Simulation summary

Q: What does r²SCAN give for O6Ra4Ti in R-3c?
A: The crystal density is 8.33 g/cm^3, the decomposition energy (negative if stable) is 102 meV/atom and the atomisation energy per atom is 5.36 eV per atom.

Q: What does r²SCAN give for an AlBa2NbO6(210) slab in Fm-3m?
A: The E_surf is 1.22 J/m².

Task: estimate the r²SCAN+rVV10 result for S in P3221.
Answer: formation enthalpy 0.02 eV per atom
In the lab, S (monoclinic, P21/c) shows a formation enthalpy of 0.3 kJ/mol (relative to orthorhombic S).

Task: estimate the r²SCAN result for Au27Li26Y in Pm-3m.
Answer: mean atomic volume 15.3 Å³/atom

Q: What does r²SCAN give for MnPSc in P-62m?
A: The bulk modulus B is 115 GPa.

Task: estimate the HSE06+D3 result for TaRe7Te8Se8Cl32 in P1 (remark: the magnetic order is undecided).
Answer: magnetization M 0.04 μB/atom

Task: estimate the r²SCAN+rVV10 result for Li2Mo2O7 in Cmc21.
Answer: mean atomic volume 11.3 Å³/atom

Task: estimate the r²SCAN+rVV10 result for CsHf2PTe2 in P-3m1.
Answer: crystal density 7.91 g/cm^3, atomisation energy per atom 4.99 eV per atom and total density of states (TDOS) at EF 0.24 per eV per atom